DFT results

## ClHLu, V_{Cl} (q = 0) center in a sheet, 24-atom cell
vdW-DF2 results
remark: doubtful
work function: 4.11 eV

## Fe4Pt [I4/m], (110) surface plane, 9.2 Å film
r²SCAN results
work function: 3.72 eV

## Ge2Pd2U [I4/mmm], (100) surface plane, 4.1 Å film
r²SCAN results
remark: not the ground state
work function: 4.44 eV

## PtRu [R-3m], (10-11) surface plane, 4.7 Å film
r2SCAN+SOC results
work function: 5.33 eV

## SrPtAs [P-6m2], (11-20) surface, 6.4 Å film
HSEsol results
work function: 3.75 eV

## GeNi5S2 [I4/mmm], nanosheet, 1 layer
r²SCAN results
work function: 5.28 eV

## HfCrP [Pnma], (001) surface, 11.2 Å film
r²SCAN results
remark: doubtful
work function: 3.98 eV

## CHfN2Nb2 [I4mm], (100) surface plane, 9.4 Å film
r²SCAN results
work function: 3.45 eV

## Mo3Ta4 [R-3m], (0001) surface plane, 13.1 Å film
r²SCAN results
work function: 3.75 eV

## YZn3, slab model of the (001) surface, about 10 Å thick, with Hg for the outermost Zn
PBEsol results
work function: 3.68 eV

## IrSeSn [P2_1/c], (110) surface plane, 8.6 Å film
HSE06 results
work function: 5.30 eV

## Sb4SeTe5 [Imm2], (100) surface, 8.7 Å film
HSE06 results
work function: 4.16 eV

## AlGa2Ru3, slab model of the (010) surface, about 13 Å thick ({110} on the underlying cubic axes), with Ge for the outermost Ga
HISS results
work function: 4.69 eV

## Li3Ni2O6Sb [C2/m], (010) surface plane, 4.5 Å film
PBEsol results
work function: 4.73 eV

## CrCo5, (100) film, about 7 Å thick ({110} on the underlying cubic axes), with Mn for the outermost Co
LDA results
remark: doubtful
work function: 3.71 eV

## RhTa2Zr2 [I4/mmm], (110) surface plane, 7.0 Å film
BEEF-vdW results
work function: 4.35 eV

## Au2BiIn2Sn [R3m], (11-20) surface plane, 6.9 Å film
HSE06 results
work function: 4.26 eV

## Ag4Zn5 [I4/mmm], (100) surface plane, 4.1 Å film
r2SCAN+SOC results
work function: 4.01 eV

## Pd8AuSn6 [R-3], (11-20) surface, 7.8 Å film
r²SCAN results
work function: 4.48 eV

## O4TaZr [P2_1/c], (001) surface plane, 7.9 Å film
LDA results
work function: 3.73 eV

## TeY5 [P4/mmm], (110) surface plane, 10.7 Å film
N12 results
work function: 2.67 eV

## Y3RhGa3Sn2 [P-62m], (10-10) surface, 12.4 Å film
PBEsol results
work function: 3.44 eV

## Al3Cu2NiZr3 [P-62m], (10-10) surface plane, 5.6 Å film
r²SCAN results
work function: 3.30 eV

## Heusler GaMnRu2, (110) surface plane, 8.4 Å film
r²SCAN results
remark: not the ground state; doubtful
work function: 4.55 eV